Simulation summary

Crystal & System & Method & Remark & Attractive interaction energy with a neighbouring Ru vacancy (negative if repulsive) [eV] & E$_m$ (hop into adjacent Ru vacancy) [eV] & E$_a$(vacancy hop) − E$_a$(Ru self-hop), from barrier difference minus vacancy binding [eV] \\
\hline
Re on Ru's site in amorphous Ru46W28N26 & mean over sites & r2SCAN & not checked against measurements; a learned potential made the glass; only 2 sites gave a value; sites were chosen for an easy hop of the host's atom & -0.02 & 1.29 & 0.42 \\